## low-cristobalite SiO2(101) (single-silanol coverage: 4.9 nm⁻²), band of the Hf-N stretch of N bonded to two C and Hf (mixed with the rock of CH3 bonded to N; symmetric N-C stretch of CH3 bonded to N; 2 modes per cell) at the reacting site after the step B-O-H* + Hf(NMe2)4 → B-O-Hf(NMe2)3* + HNMe2 (earlier: BCl3 binds at O-H and loses Cl as HCl, then H2O replaces the grafted group's Cl with OH, releasing HCl (twice)), in-plane cell area of 1.6 nm²
rev-vdW-DF2 results
remark: not checked against measurements; the product may have lower forms
infrared intensity (per cell, field normal to the surface): 25 km/mol